Computed values

Formula	Functional	Remark	Result
P42/mnm CoF2(100)/P63/m Si3N4(10-10) heterojunction	r2SCAN+rVV10 with HSE06 band edges	-	valence band lineup (CoF2 measured from Si3N4) 0.33 eV; conduction band lineup (CoF2 measured from Si3N4) -0.49 eV
crystalline NbTiC2/a-HfSiO4	r2SCAN with HSE06 band edges	a learned potential made the glass; doubtful	p-type barrier height 4.349 eV
R3m NiS(02-21) deposited on Fd-3m Ge(110)	r2SCAN+rVV10	-	shortest nearest-neighbour distance across the interface 2.31 Å; interface dipole (ID) 0.70 eV
I-42d AgAlTe2(110)/F-43m GaSb(110) heterojunction	r2SCAN+rVV10	not checked against measurements	valence band lineup (AgAlTe2 measured from GaSb) -0.71 eV; conduction band lineup (AgAlTe2 measured from GaSb) 0.57 eV
I4/mcm Nb5Si3(101) deposited on I4/mcm TiSb2(110)	r2SCAN+rVV10	-	interface separation energy 2.80 J/m2; shortest nearest-neighbour distance across the interface 2.55 Å; contact potential -1.00 eV
P4mm PbTiO3(210) deposited on P63/mmc SrAgP(10-10)	r2SCAN+rVV10	-	interface separation energy 0.94 J/m2; shortest nearest-neighbour distance across the interface 2.36 Å; interface dipole (ID) -0.03 eV
I41/amd YSi2(001) on Cmcm InPO4(010)	r2SCAN+rVV10	-	shortest nearest-neighbour distance across the interface 1.68 Å; interface dipole (ID) -2.03 eV
Rh(111)/MoN(10−10) interface	r2SCAN+rVV10	-	work of interfacial separation per unit area 3.41 J/m2; work of adhesion (lesser of the work of separation and twice the metal surface energy) 3.41 J/m2; contact angle (CA) 74 °; equilibrium interfacial distance d_0 1.66 Å
Co(0001) on Ta2O5(100) (B-type pentoxide structure)	r2SCAN+rVV10 with HSE06 band edges	-	n-type barrier height 1.00 eV
I4/mcm FeSn2(100) deposited on Pnma NiGe(011)	r2SCAN+rVV10	-	interface separation energy 2.51 J/m2; shortest nearest-neighbour distance across the interface 2.30 Å; contact potential -0.80 eV
Fddd RuAl2(001)/Fm-3m ZrO2(111) heterojunction	r2SCAN+rVV10 with HSE06 band edges	-	valence band lineup (RuAl2 measured from ZrO2) 4.14 eV; conduction band lineup (RuAl2 measured from ZrO2) -0.26 eV
Fm-3m Pd(110) on Fm-3m Mg2Ge(111)	r2SCAN+rVV10	-	shortest nearest-neighbour distance across the interface 2.44 Å; interface dipole (ID) 1.72 eV